Calculations on the TiVRuSn (1 1 0) surface (No. 216) (film 8.9 angstroms in thickness) with vdW-DF-cx yield a density of states N(E) averaged over approximately E_F ± 0.2 eV of 0.778 states/eV per atom, a spin polarization near the Fermi level of 34.53 % and a largest atomic spin magnetic moment of 2.470 Bohr magnetons. With BEEF-vdW, we obtain for the Fe3PtPd2 (1 1 0) surface (No. 47) (film 6.5 angstroms in thickness) a density of states N(E) averaged over approximately E_F ± 0.2 eV of 0.878 states/eV per atom and a largest atomic spin magnetic moment of 3.070 Bohr magnetons. With hybrid DFT (HSE06), we obtain for the Hf2CrIn (1 1 0) surface (No. 123) (film 6.9 angstroms in thickness) a density of states N(E) averaged over approximately E_F ± 0.2 eV of 0.426 states/eV per atom, a spin polarization near the Fermi level of -27.02 % and a largest atomic spin magnetic moment of 3.495 Bohr magnetons. Calculations on the Sc5CuZn4 (1 1 0) surface (No. 123) (film 9.3 angstroms in thickness) with DFT (r2SCAN) yield a density of states N(E) averaged over approximately E_F ± 0.2 eV of 0.993 states/eV per atom. Calculations on the RuRh3 (1 0 0) surface (No. 139) (film 3.8 angstroms in thickness) with DFT-PBEsol yield a density of states N(E) averaged over approximately E_F ± 0.2 eV of 1.897 states/eV per atom. Calculations on the monoclinic wolframite-type copper(II) tungstate (0 0 1) surface (film 5.0 angstroms in thickness) with AM05 (remark: not the ground state) yield a density of states N(E) averaged over approximately E_F ± 0.2 eV of 0.540 states/eV per atom. With N12-SX, we obtain for BaMg3 (Fm-3m) a density of states N(E) averaged over approximately E_F ± 0.2 eV of 0.639 states/eV per atom. Calculations on the YScAgCu (1 1 0) surface (No. 99) (film 7.2 angstroms in thickness) with vdW-DF-cx yield a density of states N(E) averaged over approximately E_F ± 0.2 eV of 0.876 states/eV per atom. With DFT-PBEsol, we obtain for the Pd8Au2Te (1 1 0) surface (No. 12) (film 7.8 angstroms in thickness) a density of states N(E) averaged over approximately E_F ± 0.2 eV of 0.951 states/eV per atom. With DFT (LDA), we obtain for the ScZr2In3 (1 0 0) surface (No. 65) (film 13.2 angstroms in thickness) a density of states N(E) averaged over approximately E_F ± 0.2 eV of 0.980 states/eV per atom. With hybrid DFT (HSE06), we obtain for the (10-11) surface of Pt3Ag2 (P-3m1) (9.4 Å film) a density of states N(E) averaged over approximately E_F ± 0.2 eV of 0.544 states/eV per atom. With hybrid DFT (HSE06), we obtain for Pt7SnSb2 (No. 139) a density of states N(E) averaged over approximately E_F ± 0.2 eV of 0.170 states/eV per atom.